Task: estimate the r²SCAN result for BaNiIr$_2$ in R3m, No. 160.
Answer: nearest-neighbour spacing d(Ir–Ir) 2.51 angstrom, closest Ni–Ir contact distance 2.53 angstrom and closest Ba–Ni contact distance 3.01 angstrom